{"formula": "GaAl2N3 (gallium aluminum nitride)", "sg": "No. 36", "xc": "r²SCAN", "G_VRH [GPa]": 126.2, "Young's modulus (Voigt–Reuss–Hill average) [GPa]": 314.6, "Poisson's ratio from the Hill-averaged bulk and shear moduli": 0.246, "empirical-model Hv [GPa]": 19.06, "isotropic aggregate V_P [km s⁻¹]": 9.365}
{"formula": "Cs2SrCdBi2 intermetallic", "sg": "No. 115", "xc": "HSE12", "atomic volume [Å³ per atom]": 44}
{"formula": "Pb4Ta2O9 (lead tantalum oxide)", "sg": "No. 176", "xc": "r2SCANh+SOC", "atomic volume [Å³ per atom]": 16}
{"formula": "ordered Ga0.5Al0.5N", "sg": "No. 156", "case": "under biaxial strain of -1.2% in the (10-10) plane", "xc": "r²SCAN", "ΔE vs. the undeformed cell [meV per atom]": 4.396, "average in-plane stress (tensile positive) [GPa]": -5.218}
{"formula": "RbIrTe2", "sg": "P63/mmc", "xc": "MACE-MPA-0+D3(BJ) (machine-learned potential)", "lowest ω_opt(Γ) (< 0 if imaginary) [cm-1]": 25.21}
{"formula": "Ba2PtO4 (barium platinum oxide)", "sg": "No. 55", "xc": "HSE06", "density ρ [g/cm^3]": 7.905, "mean NN distance [angstrom]": 2.206, "lattice parameter a [angstrom]": 6.434, "cell length b [angstrom]": 10.35, "c lattice constant [angstrom]": 3.368, "avg. NN distance at the Ba site (7 neighbors) [angstrom]": 2.702}
{"formula": "CsVCl6 (cesium vanadium chloride)", "sg": "No. 12", "xc": "N12-SX", "computed E_g^dir [eV]": 1.953}
{"formula": "NbWS4", "sg": "C2/m", "xc": "r2SCAN+rVV10", "remark": "without LO-TO splitting", "highest Γ-point phonon frequency [cm-1]": 406}
{"formula": "In3RhGa2 intermetallic", "sg": "No. 71", "case": "fixed Mg3RhGa2 cell", "xc": "MACE-MPA-0 (machine-learned potential)", "remark": "doubtful: it relaxed to a cell whose proportions differ from the given one's by over 8%; without LO-TO splitting", "highest Γ-point phonon frequency [cm-1]": 231}
{"formula": "Pt5Sn intermetallic", "sg": "No. 2", "xc": "HSE06", "density of states N(E) averaged over approximately E_F ± 0.4 eV [states/eV per atom]": 0.510}
{"formula": "BiIn2SbTe6", "sg": "Cm", "xc": "r2SCAN+D3(BJ)", "lowest ω_opt(Γ) (< 0 if imaginary) [cm-1]": 36.04}
{"formula": "ordered AlAs0.8Sb0.2", "sg": "No. 119", "case": "uniaxial strain ε = +1% along [001]", "xc": "r²SCAN", "lattice parameter a [angstrom]": 4.076, "c lattice constant [angstrom]": 29.14, "density ρ [g/cm^3]": 3.818, "mean NN distance [angstrom]": 2.492, "distance from aluminum to the closest atom in its first coordination shell [angstrom]": 2.476, "maximum first-shell Al–neighbour separation r_max [angstrom]": 2.621}
{"formula": "thortveitite-type dimagnesium diphosphate", "xc": "PBEsol", "remark": "without LO-TO splitting", "highest Γ-point phonon frequency [cm-1]": 1115}
{"formula": "As5P3", "sg": "No. 156", "xc": "rVV10", "density of states N(E) averaged over approximately E_F ± 0.2 eV [states/eV per atom]": 0.146}
{"formula": "V2WNb2 intermetallic", "sg": "No. 166", "xc": "r²SCAN", "room-temperature resistivity [μΩ cm]": 28}
{"formula": "LaZnSi (lanthanum zinc silicide)", "sg": "No. 194", "xc": "MACE-MPA-0 (machine-learned potential)", "atomic volume [Å³ per atom]": 22}
{"formula": "HfRhPtGa intermetallic", "sg": "No. 119", "xc": "PBEsol+DMFT", "max. long-lived d moment (PM state) [μ_B]": 0.003, "maximum equal-time d-shell moment [μ_B]": 1.200, "quasiparticle mass enhancement factor m*/m_b": 1.030}
{"formula": "Au2ZnGeS4", "sg": "No. 121", "xc": "r2SCANh", "computed energy gap [eV]": 0.7}
{"formula": "NiHf", "sg": "P21/m", "xc": "BEEF-vdW", "atomic volume [Å³ per atom]": 16}
{"formula": "SrPt3Ga2 intermetallic", "sg": "No. 191", "xc": "optB88-vdW", "density of states N(E) averaged over approximately E_F ± 0.2 eV [states/eV per atom]": 0.257}
{"formula": "Zr2GaSb3 (zirconium gallium antimonide)", "sg": "No. 115", "case": "+1.2% shear, axes [100] and [001]", "xc": "HISS+SOC", "density of states N(E) averaged over approximately E_F ± 0.2 eV [states/eV per atom]": 0.281, "ΔE vs. the undeformed cell [meV per atom]": 0.759, "shear stress [GPa]": 0.872}
{"formula": "CoNiMn2 intermetallic", "sg": "No. 123", "xc": "mBEEF", "remark": "doubtful: it includes the strain energy of another functional's geometry", "NiMn–CoMn mixing energy (Pm-3m endmembers as reference) [meV per atom]": -30.99}
{"formula": "MgAu2GeO4", "sg": "No. 82", "case": "fixed MgAg2GeO4 cell", "xc": "MACE-MPA-0 (machine-learned potential)", "remark": "without LO-TO splitting", "highest Γ-point phonon frequency [cm-1]": 695}
{"formula": "Li4Sr3SnGeN6", "sg": "No. 8", "xc": "optB88-vdW", "atomic volume [Å³ per atom]": 14}